Calculated properties

With RPBE on rescaled rev-vdW-DF2 geometries, we obtain for As in place of one Rh atom 5.2 Å below the Rh(110) surface (remark: the same calculation in rev-vdW-DF2 missed its lab check on pure metals) a reaction energy of As-for-Rh substitution by AsH3 gas, with 3/2 H2(g) and solid Rh as by-products of -0.51 eV.